Computed values

According to PBEsol ΔSCF on r2SCAN+rVV10 geometries, a surface Ta atom (bonded to 5 N, and to 2 N of the adsorbate; 0.5 Å below the adsorbate-free surface's top heavy atom) beside intact adsorbed N2 on clean, distorted cubic TaN(100) surface (coverage 0.65 per nm²) (remark: its lab check passed, but had no case like this; the thin slab distorts; the surface is metastable, as it has a lower form; the slab is probably too thin, so it may be 0.4 eV off; its calibration, in a metal, may not carry over) has an EB(Ta 4f7/2) (EF = 0, calibrated to one experimental line) of 23.82 eV.